Simulation summary

DFT-PBEsol predicts that MnFe11Pt2Pd2 (Amm2, #38) has a calculated energy gap of 0.00 eV.
optB86b-vdW predicts that Ta7Cr (I4/mmm, #139) has a calculated energy gap of 0.00 eV.
HSE06+D3 gives BSe (R-3m, #166) (P = 4 GPa) a calculated energy gap of 2.25 eV.
DFT-PBEsol predicts that MgZrIn (P4/nmm, #129) has a calculated energy gap of 0.00 eV.
GW (G₀W₀@PBE) predicts that Mg2FeH6 (Fm-3m) (+2.25% shear strain between [110] and [001]) has a calculated energy gap of 2.96 eV.
DFT-r2SCAN predicts that CsRbCu4As2 (Pmm2) has a calculated energy gap of 0.00 eV.
DFT-HSE06 predicts that SrMoO3 (Imma) (-0.8% biaxial strain in the (001) plane) (remark: doubtful) has a calculated energy gap of 0.00 eV.
DFT-r2SCAN predicts that Co8Pt (I4/mmm, #139) has a calculated energy gap of 0.00 eV.
WC predicts that CaCoCuSi2 (I-4m2, #119) has a calculated energy gap of 0.00 eV.
DFT-HSE06 predicts that Rh6Pt (C2/m) (+1.6% uniaxial strain along [010]) has a calculated energy gap of 0.00 eV.
DFT-PBEsol gives Ba3ScAlO6 (Cmcm, #63) a calculated energy gap of 1.75 eV.
DFT-HSE06 gives Be8HfNb3 (Fmmm) a calculated energy gap of 0.00 eV.